Calculated properties

## low-density amorphous InGaZnO$_4$ (5.24 g/cm³), Ga atom (bonded to 4 O at 1.81 to 1.87 Å), undefected host, quenched structure no. 4
LAK on r²SCAN geometries results
remark: such values missed their lab check; a learned potential made the glass
⁷¹Ga NMR quadrupolar coupling parameter C_Q: -12.3 MHz